Calculated properties

Task: estimate the DD-PBE0 result for F interstitial in amorphous Ga-Zn-O (Ga:Zn = 1:5) (at a site where it rests at charge -1 as a fluoride ion, with F bonded to Ga at 1.89 Å, Zn at 2.01 Å, Fermi level at the conduction band minimum, against ½F2) (remark: a learned potential made the glass; not checked against measurements; one site in one model).
Answer: formation energy (charge -1) -4.10 eV

Task: estimate the optB88-vdW//rev-vdW-DF2 result for adsorbed CH3C(O)NC on Ru(0001) (remark: the same calculation in rev-vdW-DF2 missed its lab check).
Answer: formation energy (against CH4(g), NH3(g), H2O(g) and H2(g)) 2.88 eV

Q: What does optB88-vdW//rev-vdW-DF2 give for SiI2OCH(CH2N(CH3)2)(CH3) adsorbed on Ni-terminated δ-Ni2Si(100) (axes b < a < c) (remark: the same calculation in rev-vdW-DF2 missed its lab check)?
A: The formation energy (against CH4(g), NH3(g), H2O(g), SiH4(g), HI(g) and H2(g)) is -1.39 eV.

Q: What does HISS give for interstitial O in amorphous InGaZnO4 (cooled at 270 K/ps) (at a site where it rests at charge 0 as a peroxide ion, with O bonded to Ga at 2.10 Å, In at 2.19 Å, Ga at 2.28 Å, and O bonded to In at 2.22 Å, In at 2.24 Å, Fermi level at the conduction band minimum, against ½O2) (remark: a learned potential made the glass; not checked against measurements, and a related check on crystals missed; a single hole may be bound too weakly; one site in one model; includes a lasting rearrangement of the glass)?
A: The formation energy (charge -1) is -0.34 eV.